Simulation summary

r²SCAN+rVV10 predicts that a gain peak (mostly the bend of NH bonded to Mo and Si) in the infrared difference spectrum (after less before, reacting groups only, field normal to the surface, 20 cm-1 line width) of the step N-H* + Mo(NtBu)2(NMe2)2 → N-Mo(NtBu)2(NMe2)* + HNMe2 on β-Si3N4(0001) with 6.0 NH2/nm² and 6.0 NH/nm² (slab model with a cell area of 1.5 nm²) (remark: not checked against measurements; the product may have lower forms) has an IR intensity increase ΔI per cell, as one line of the same peak height of 54 km/mol. r²SCAN+rVV10 gives a gain peak (mostly the O-H stretch of hydrogen-bonded OH bonded to Al and Si) in the infrared difference spectrum (after less before, reacting groups only, field normal to the surface, 20 cm-1 line width) of the step Al-O-H* + HfCl4 → Al-O-HfCl3* + HCl (earlier: AlMe3 monomer binds at O-H and loses Me as CH4, then H2O replaces the grafted group's Me with OH, releasing CH4 (twice)) on α-cristobalite SiO2(101) with 4.9 single silanols per nm² (1.6 nm² cell) (remark: not checked against measurements; the product may have lower forms) an IR intensity increase ΔI per cell, as one line of the same peak height of 240 km/mol. r²SCAN+rVV10 gives a gain peak (mostly the symmetric C-H stretch of CH3 bonded to Al) in the infrared difference spectrum (after less before, reacting groups only, field normal to the surface, 20 cm-1 line width) of the step Si-H* + AlMe3 → Si-AlMe2* + CH4 on H–Si(100)(2×1) with one Si–H bond per dimer atom (slab model with a cell area of 1.2 nm²) (remark: not checked against measurements; the product may have lower forms) an IR intensity increase ΔI per cell, as one line of the same peak height of 3.7 km/mol. r²SCAN+rVV10 predicts that a gain peak (mostly the symmetric C-H stretch of CH2 bonded to C and S) in the infrared difference spectrum (after less before, reacting groups only, field normal to the surface, 20 cm-1 line width) of the step EtSH → SEt* + H* (EtSH dissociates at a bond to H) on Mo(110) with no preadsorbed species (slab model with a cell area of 1.1 nm²) (remark: not checked against measurements; the product may have lower forms) has an IR intensity increase ΔI per cell, as one line of the same peak height of 1.6 km/mol. r²SCAN+rVV10 gives a gain peak (mostly the O-H stretch of weakly hydrogen-bonded OH bonded to two Al; the higher in wavenumber of 2 such) in the infrared difference spectrum (after less before, reacting groups only, field normal to the surface, 20 cm-1 line width) of the step Ru(chd)(CO)3 → Ru(chd)(CO)2* + CO (chd = 1,3-cyclohexadiene) on hydroxylated α-Al2O3(0001) slab bearing 15.3 bridging OH per square nanometer of surface (slab model with a cell area of 1.4 nm²) (remark: not checked against measurements; the product may have lower forms) an IR intensity increase ΔI per cell, as one line of the same peak height of 26 km/mol. r²SCAN+rVV10 predicts that a gain peak (mostly the umbrella of CH3 bonded to three Rh) in the infrared difference spectrum (after less before, reacting groups only, field normal to the surface, 20 cm-1 line width) of the step InMe3 → InMe2* + Me* on Rh(111) with no preadsorbed species (slab model with a cell area of 1.0 nm²) (remark: not checked against measurements; the product may have lower forms) has an IR intensity increase ΔI per cell, as one line of the same peak height of 7.1 km/mol.